[DFT (PBE)] cubic BaZrO3 in Pm-3m (remark: doubtful): hole conductivity effective mass (directional harmonic mean) = 1.233 mₑ